First-principles data

compound, system, theory, remark, "segregation energy relative to the film centre, negative if favourable [eV per Nd]"
"freestanding (001)-oriented Hf0.5Zr0.5O2 thin film 6 cation layers thick, cut from the ferroelectric orthorhombic Pca2_1 phase", "c polar axis, Hf and Zr ordered in alternate planes, 1×2 lateral cell, 2 pairs of OH⁻ (positive face) and H⁺ (negative face), 2 Nd at Hf sites plus 1 O vacancy per 53 Å² cell, dopants in the surface cation layer of the negative face", r2SCAN on r2SCAN+rVV10 geometries, the same calculation in r2SCAN+rVV10 missed its lab check; the doped film is only metastable with the dopants in the middle; includes a rearrangement of a face with the dopants in the middle, -0.584